Simulation summary

CdTiSi2O7 in C2, on the lattice of CdZrSi2O7 by r²SCAN → median ħω of optical transitions 7.634 eV
Au$_{3}$Ag in #139 by EAM (force field) → single-crystal elastic constant C44 48.43 GPa, ν$_{VRH}$ 0.405, longitudinal sound velocity v$_{l}$ (polycrystalline) 3.392 km/s, transverse sound velocity v$_{t}$ of the polycrystalline aggregate 1.356 km/s, θ$_{D}$ from the mean sound velocity 178.6 K